First-principles data

## ZB indium phosphide, vacancy on the P sublattice next to a H interstitial defect, charge +1, spin 1/2, about Cs symmetry, nucleus: P with 4 In at 2.55 to 2.60 Å, 2.6 Å from the atom with the most spin
r2SCAN on HSE06 geometries results
remark: this charge is never the stable one; the isotropic part lacks core polarization
³¹P isotropic hyperfine interaction a_iso: 102 MHz
axial hyperfine parameter b of phosphorus-31 (with A∥ = a + 2b): 13.4 MHz

## 3C-gallium phosphide, Cr dopant on a Ga site, charge 0, spin 3/2, about C3v symmetry, nucleus: P with 4 Ga at 2.36 to 2.37 Å, 5.93 Å from the atom with the most spin, mean of 6 alike
DD-PBE0 on HSE06 geometries results
remark: the isotropic part lacks core polarization
³¹P isotropic hyperfine interaction a_iso: -1.24 MHz
axial hyperfine parameter b of phosphorus-31 (with A∥ = a + 2b): -1.35 MHz

## 4H-silicon carbide in P6_3mc, no. 186, Cl dopant on a C site next to a P dopant on a Si site, 4H polytype, charge -1, spin 1/2, on the hexagonal site of C and the quasi-cubic site of Si, about C1 symmetry, nucleus: P with 3 C at 1.80 to 1.81 Å and 3 Si at 2.47 to 2.48 Å, part of the defect, 4.19 Å from the atom with the most spin
PBEsol on HSE06 geometries results
remark: rough, as it's sensitive to the k-mesh; the isotropic part lacks core polarization; in a test radical the isotropic part was over 25% off the all-electron value
³¹P isotropic hyperfine interaction a_iso: 2.64 MHz
axial hyperfine parameter b of phosphorus-31 (with A∥ = a + 2b): 2.77 MHz